compound	space group	system	functional	remark	result
Zr6Au2Cu	C2/m	-	DFT (PBE)	-	density of states within about 0.2 eV of the Fermi energy 0.589 states/eV per atom
tetragonal TiTaNbRu$_9$	No. 99	-	DFT (PBE)	-	formation enthalpy -0.2 eV/atom
monoclinic Sn$_3$GeO$_8$	No. 3	-	DFT (PBEsol)	-	average electron effective mass 0.18 m_0
rhombohedral RuFe$_3$C$_4$	No. 146	-	DFT (LDA)	-	ρ 7.658 g/cm³; average nearest-neighbor distance 1.874 angstrom; lattice constant a 5.839 angstrom; length of lattice vector c 6.978 angstrom; average of the 13 shortest interatomic distances from the C site 2.423 angstrom
trigonal ScTaS$_2$	No. 164	-	optB86b-vdW	doubtful: it includes the strain energy of another functional's geometry	formation enthalpy -1.4 eV/atom
trigonal InAl$_2$P$_2$As	No. 156	-	DFT (LDA)	-	formation enthalpy -0.4 eV/atom
tetragonal Sr$_3$CuFe$_2$O$_6$	No. 123	-	vdW-DF2	doubtful: it includes the strain energy of another functional's geometry	formation enthalpy -2.2 eV/atom
orthorhombic Cu$_6$STe$_5$	No. 25	under biaxial strain of +1.5% in the (001) plane	PBE+D3(BJ)	-	distance from copper to the furthest atom in its first coordination sphere 2.692 angstrom; out-of-plane strain normal to (001) -2.367 %